DFT results

| Formula | Space group | Case | Theory | Remark | Result |
|---|---|---|---|---|---|
| the gas-phase ion-pair formation e⁻ + ReOF → ReO⁺ + F⁻ + e⁻ | - | - | r²SCAN-D4//ωB97X-D3(BJ) | not checked against measurements; a ground state's spin is unsure | thermochemical onset at 0 K 11.14 eV |
| reaction HCl* + O* → OH* + Cl* on Si-terminated C54-TiSi2(111) | - | - | rev-vdW-DF2 | - | Cl-H bond length in the transition state (breaking bond) 1.49 angstrom; H-O bond length in the transition state (forming bond) 1.29 angstrom; imaginary frequency of the transition state (magnitude, rigid slab) 344 cm⁻¹; net Bader charge of the adsorbate at the transition state -1.49 e; ZPE correction to the forward barrier -0.04 eV |
| the gas-phase reaction CH3C(CH2)NCH2 → CH2CCH2 + CH2NH | - | - | RPBE//PBE0-D3(BJ) | not checked against measurements | reaction enthalpy at 298 K 113.0 kJ/mol |
| CuAl2 | I4/mcm, No. 140 | isolated [001] wire in vacuum, 0.96 nm in diameter,, 24 atoms per repeat, as Al16Cu8 | PBEsol on rescaled r²SCAN geometries | not checked against measurements; partly reconstructed from the ideal cut | E − E_bulk per atom at 0 K 0.553 eV/atom; effective surface energy γ_eff at 0 K (excess energy per nominal area) 1.47 J m⁻² |
| hydroxylated (101) face of α-cristobalite (SiO2) bearing 4.9 Q³ silanols per nm² | - | etch step (*O)2HfF2 + HF(g) + H2O(g) → (*O)HfF3 + *OH + H2O(g) (HF breaking the Hf-O back bond, with H2O as the proton's relay; once the site has reacted with 1 HF; Hf in place of the reacting Si atom; the site also has a dative bond to *OH), 1.63 nm² cell | transition-state theory on rev-vdW-DF2//r²SCAN+rVV10 | r2SCAN+rVV10 missed its lab check on barriers; a lower path may exist; the products lie above the transition state; the saddle may be that of another motion | log10 of the rate constant of crossing the barrier in s⁻¹ (from an intermediate, 25 °C) 3.3; log10 of the rate constant of crossing the barrier in s⁻¹ (from an intermediate, 250 °C) 7.7; log10 of the rate constant of crossing the barrier in s⁻¹ (from an intermediate, 600 °C) 10.0 |
| Cu2O(100) surface bearing 5.6 bridging OH groups per nm², representing the native oxide of copper | - | reaction Mo(cht)(CO)3 → Mo(cht)(CO)2* + CO (Mo(cht)(CO)3 = tricarbonyl(cycloheptatriene)molybdenum), 1.43 nm² cell | rev-vdW-DF2//r²SCAN+rVV10 | not checked against measurements | reaction energy to the adsorbed products, relative to the separated reactants 0.20 eV; overall reaction energy, separated reactants to separated products 0.55 eV; by-product desorption energy 0.35 eV |
| H-terminated Si(110) (one H per surface Si atom) | - | etch step (*Si)SiF3 + HF(g) + HF(g) → *SiH + HF(g) + SiF4(g) (HF breaking the last Si-Si back bond, with a second HF as the proton's relay; once the site has reacted with 2 HF), 1.25 nm² cell | r²SCAN+rVV10 | its k-points omit Γ, so the gap may be too wide; may include the relief of strain in an etched pit | calculated electronic gap of the thin product slab (surface states included, no gas-phase products present) 2.12 eV |
| amorphous multicomponent oxide with In, Ga and Zn cations in a mole ratio of 2:3:1 | - | Ga atom (neighbours O at 1.79, 1.82, 1.88 and 1.96 Å; nearest metal In at 2.93 Å; 3.06 Å from the defect) at an O vacancy (charge +2; the missing O was bonded to 1 In, 1 Ga and 1 Zn; nearest metals In at 2.8 Å, Zn at 2.9 Å, Ga at 3.1 Å, In at 3.3 Å and Ga at 3.5 Å) | r²SCAN | not checked against measurements; a learned potential made the glass; includes a lasting rearrangement of the glass; without the cell's charged background, about 0.2 eV higher per unit of positive charge; with the core hole its sign may differ | initial-state contribution to the Ga 1s binding energy shift from the average over Ga atoms in the defect-free film 0.42 eV; Ga 1s binding energy shift in the initial-state approximation, relative to the same atom without the defect 0.55 eV |
| zinc-blende InP | F-43m, No. 216 | In-site Cd | r²SCAN+rVV10 | - | Bader charge on Cd for defect charge state q = -1 0.62 e |
| near-interface V_O at the 4H-SiC(11-20)/SiO2 interface | - | 2.0 Å into the amorphous SiO2 from interface 1, at a site bonded to 2 Si | HSE | one site in one model; the defect moves or rebonds away from this site | total spin moment in charge state -2 0.00 Bohr magnetons; closest Si–Si distance across the vacancy at charge -2 2.37 angstrom |
| Ge-I | - | substitutional Au atom, charge -1, no free-carrier scattering, 1e20 defects/cm³, 300 K, relaxation-time approximation | r²SCAN + T-matrix and Boltzmann transport | this method missed its lab check on dopants that give free carriers; rough, as its electronic state depends on the k-points; sensitive to a small gap between the defect's levels | upper cutoff frequency for 50% of the cumulative phonon thermal conductivity 1.7 THz; phonon mean free path at 50% cumulative thermal conductivity 82 nm |
| hydroxylated β-Ga2O3(010) surface with 5.8 terminal and 5.8 bridging OH groups per nm² | - | surface O atom (bonded to H and Ga; accepting 2 H bonds from O, donating an H bond to O; 0.2 Å below the surface's top heavy atom; one of 6 alike) | r²SCAN+rVV10 | - | d(O–H) 0.97 angstrom; d(O–Ga) 1.81 angstrom; shortest H···acceptor distance among hydrogen bonds accepted from O 1.87 angstrom; d(H···O) of the donated H-bond 1.91 angstrom |
| amorphous In-Ga-Zn oxide (In:Ga:Zn = 5:1:6) | - | O atom (bonded to 2 In and 2 Zn at 2.07 to 2.19 Å), defect-free, quenched sample 2 | LAK on r²SCAN geometries | such values missed their lab check; a learned potential made the glass | ¹⁷O QCC (C_Q) -3.38 MHz |
| NiSi | Pnma | MnP-type structure, axes b < a < c, in tension along [011], other stresses relaxed | r²SCAN | not checked against measurements; the structure may change to another form before the highest stress; the functionals may not fail in the same way; not well converged with the k-mesh, so an early peak may not be real; the crystal gives way abruptly | nominal tensile strain at the stress maximum 19.4 % |
| the gas-phase dissociation HfCl(OH)2⁻ → Hf(OH)2 + Cl⁻ | - | - | ωB97M-V//ωB97X-D3(BJ) | not checked against measurements | D(0 K) 2.19 eV |
| Nb | Im-3m, No. 229 | hop of a single Mg impurity into an adjacent Nb vacancy, 2.86 Å jump with fractional vector 0.5, 0.5, 0.5 | RPBE | not checked against measurements | migration barrier 0.51 eV |
| gas-phase reaction Co(acac)2 → Co(acac) + acac | - | acac: acetylacetonate | a collision-limit estimate on ωB97M-V//PBE0-D3(BJ) with Lindemann falloff | not checked against measurements | log₁₀ k_ub (s⁻¹), upper bound at T = 300 °C and p(N2) = 100 Pa -19.2 |
| an O vacancy with added 2 H near the interface of amorphous Al2O3 on amorphous InGaZn4O7 | - | 2.2 Å into the amorphous InGaZn4O7 from interface 1 | HISS | one site in one model; a lower structure may be missing; the passivant doesn't stay bonded at the defect; includes a wider rearrangement of the stack; not checked against measurements | passivation reaction energy referenced to H2 molecules, with the Fermi level at mid-gap of amorphous InGaZn4O7 (negative = exothermic) -2.76 eV |
| wurtzite AlN with Mg on 8.33% of the cation sites and Hf on 8.33% of the cation sites | - | stress-free, one quasi-random Al40Mg4Hf4N48 cell, uniform polarization reversal through the layered hexagonal structure | r²SCAN+rVV10 | - | mean anion displacement relative to the cations 1.130 angstrom; average dynamical charge per anion along the switching path -2.98 e |
| gas-phase dissociative electron attachment e⁻ + MeCp → C6H6 (SMILES CC1=CC=C[C]1) + H⁻ | - | parent molecule: methylcyclopentadienyl radical | PBE0-D3(BJ)//ωB97X-D3(BJ) | not checked against measurements | thermochemical onset at 0 K 4.15 eV |
| the aqueous equilibrium [Ir(H2O)6]³⁺ + NH2OH ⇌ [Ir(NH2OH)(H2O)5]³⁺ + H2O | - | ligand, in any protonation state: hydroxylamine | DLPNO-CCSD(T)/CBS//B3LYP-D4 plus ωB97M-V/SMD solvation with no outer waters | the same calculation in ωB97M-V/SMD missed its lab check; the method's mean absolute error on like measurements is 9.5 log units | log10 K_assoc at T = 25 °C 13.6 |
| Ir | Fm-3m, No. 225 | P–vacancy complex, P next to 12 Ir | RPBE on rescaled r²SCAN geometries | not checked against measurements; the small cell strains the interstitial, raising its energy | vacancy trapping energy of interstitial phosphorus neglecting zero-point energy (positive when trapping is favorable) 3.34 eV; energy released when the vacancy captures an interstitial P atom (positive if exothermic, with r²SCAN zero-point correction) 3.41 eV |
| amorphous In-Ga-Zn oxide (In:Ga:Zn = 3:1:2) | - | In atom (bonded to 5 O at 2.00 to 2.33 Å), defect-free, quenched sample 7 | r²SCAN | such values missed their lab check, which had only other elements; a learned potential made the glass | nuclear quadrupole interaction constant C_Q(¹¹⁵In) -310 MHz; quadrupolar asymmetry 0.45 |
| the reaction Co(Me-amd)2* → Co(Me-amd)* + Me-amd* on Al/Co-terminated CoAl(110) | - | Me-amd: N,N'-dimethylacetamidinate | r²SCAN+rVV10//rev-vdW-DF2 | this method puts whole depositions too far uphill; the energy of spin polarization is rev-vdW-DF2's; may be bound too weakly, as this method favours another spin; the slab's lower magnetic state isn't used | Δ_rE for separately adsorbed species 0.03 eV |